Computed values

* Pt1 Si1 Y1 (Pnma), (101) face: RPBE RPBE energy barrier for N$_2$ dissociation from the molecularly adsorbed state 0.82 eV, adsorption energy of intact N$_2$ (RPBE) -0.27 eV, RPBE dissociative adsorption energy of N$_2$ (adjacent fragments) 0.12 eV
* As1 Gd1 Ti1 (I4/mmm), (001) face: RPBE RPBE energy barrier for N$_2$ dissociation from the molecularly adsorbed state 2.61 eV, RPBE activation energy for N$_2$ dissociation from the gas phase 2.14 eV, RPBE dissociative adsorption energy of N$_2$ (adjacent fragments) 1.60 eV, E$_{TS}$ for N$_2$ dissociation in RPBE 2.14 eV, adsorption energy of intact N$_2$ (RPBE) -0.46 eV
* Ho1 Ir1 Si1 (Pnma), (101) face: RPBE RPBE energy barrier for N$_2$ dissociation from the molecularly adsorbed state 0.99 eV, RPBE activation energy for N$_2$ dissociation from the gas phase 0.71 eV, RPBE dissociative adsorption energy of N$_2$ (adjacent fragments) 0.05 eV, E$_{TS}$ for N$_2$ dissociation in RPBE 0.71 eV, adsorption energy of intact N$_2$ (RPBE) -0.28 eV